DFT results

| crystal | space group | case | method | remark | zero phonon line (hole capture at charge -1) [eV] | relaxation energy (hole capture at charge -1) [eV] | mean phonon energy (hole capture at charge -1) [meV] | lower bound on the Huang Rhys factor (hole capture at charge -1) | classical barrier to nonradiative capture (hole capture at charge -1) [eV] | emission peak if radiative (hole capture at charge -1) [eV] |
|---|---|---|---|---|---|---|---|---|---|---|
| Ge$_3$Si$_{13}$ | P1, #1 | missing Si atom (v$_{\mathrm{Si}}$), 1a position with (x, y, z) = (0.5, 0.56, 0.81) | r²SCAN with HSE06 band edges | further charges may be stable | 0.70 | 0.23 | 19 | 11.7 | 0.25 | 0.47 |